Simulation summary

SevenNet-0 (machine-learned potential) predicts that ZnNi2In (space group Pmm2) (at the lattice parameters of ZnPt2In) has a lowest zone-centre optic mode frequency (negative when imaginary) of 33.22 1/cm.
PET-MAD-S 1.6 (machine-learned potential) predicts that CaPbWO6 (space group P312) (remark: without LO-TO splitting) has a highest Γ-point phonon frequency of 772 1/cm.
r2SCAN+rVV10 predicts that BaMg2AuZn (space group I4mm) has a formation energy of -0.39 eV per atom.
r²SCAN gives CaAlGa3O7 (space group P1) (uniaxially strained by -1% along [010]) a lowest zone-centre optic mode frequency (negative when imaginary) of 88.22 1/cm.